gas-phase reaction Sc(NEtMe)3 → ScH(NEtMe)2 + MeN=CHMe by PBE0-D3(BJ) (remark: not checked against measurements) => ΔrH(298 K) 186.5 kJ/mol, ΔS_rxn at 298 K and 1 bar 185 J/(mol K)
gas-phase reaction SnI4 + H2S → SnI3(SH) + HI by CCSD(T)//PBE0-D3(BJ) (remark: not checked against measurements) => ΔrH(298 K) 46.2 kJ/mol
gas-phase ligand exchange Pt(MeCp)(CH3)3 + Al(CH3)2Cl → Pt(MeCp)(CH3)2Cl + Al(CH3)3 by r2SCAN-D4//ωB97X-D3(BJ) (remark: not checked against measurements) => reaction enthalpy ΔHr (298 K) 97.8 kJ/mol
the gas-phase reaction TiCp(OMe)3 + NH3 → TiCp(NH2)(OMe)2 + MeOH by PBE0-D3(BJ) (remark: not checked against measurements) => ΔrH(298 K) 62.0 kJ/mol, ΔS_rxn at 298 K and 1 bar 13 J/(mol K)
gas-phase reaction NbMe5 + NH3 → NbMe4(NH2) + CH4 by ωB97M(2)//PBE0-D3(BJ) (remark: not checked against measurements) => ΔrH(298 K) -106.5 kJ/mol
RhCl(CO)2 + SiH3 → Rh(CO)2 + SiH3Cl (abstraction, gas phase) by CCSD(T)//ωB97X-D3(BJ) (remark: the same calculation in ωB97M-V missed its lab check on transition metals' reaction enthalpies) => reaction enthalpy ΔHr (298 K) -75.7 kJ/mol
gas-phase reaction Si(OiPr)4 → Si(OH)(OiPr)3 + propene by ωB97M(2)//PBE0-D3(BJ) (remark: not checked against measurements) => ΔrH(298 K) 67.2 kJ/mol
gas-phase reaction AlH2(iPr-amd) → AlH2(CH3) + CH3CH(CH3)NC(CH3)NCHCH3, iPr-amd: N,N'-diisopropylacetamidinate by CCSD(T)//PBE0-D3(BJ) (remark: the same calculation in ωB97M-V missed its lab check) => heat of reaction, ΔH, at 298 K 270.1 kJ/mol
gas-phase reaction CH2CHCHCHCCH → CH2CCHCHCCH + H by r2SCAN-D4//PBE0-D3(BJ) => heat of reaction, ΔH, at 298 K 370.8 kJ/mol
the gas-phase abstraction SiH2I2 + OH → SiHI2 + H2O by PBE0-D3(BJ)//ωB97X-D3(BJ) => reaction enthalpy ΔHr (298 K) -133.8 kJ/mol
Ni(tmeda)Cl2 + Si2H6 → NiH(tmeda)Cl + SiH3SiH2Cl ligand-transfer reaction in the gas phase, tmeda: tetramethylethylenediamine by r2SCAN-D4//ωB97X-D3(BJ) (remark: not checked against measurements; a ground state's spin is unsure) => reaction enthalpy ΔHr (298 K) 81.7 kJ/mol
gas-phase reaction Ti(N(CH3)2)4 + Si(OH)(NH2)3 → Ti(OSi(NH2)3)(N(CH3)2)3 + HN(CH3)2, second reactant: a molecular model of a silanol on nitride; surface modeled: silicon nitride by ωB97M-V//ωB97X-D3(BJ) (remark: not checked against measurements) => reaction enthalpy ΔHr (298 K) -84.3 kJ/mol, Gibbs free energy of the products relative to the reactants at 100 °C and 1 bar -79.3 kJ/mol, Gibbs free energy of the products relative to the reactants at 200 °C and 1 bar -77.4 kJ/mol, Gibbs free energy of the products relative to the reactants at 300 °C and 1 bar -75.3 kJ/mol, Gibbs free energy of the products relative to the reactants at 400 °C and 1 bar -73.1 kJ/mol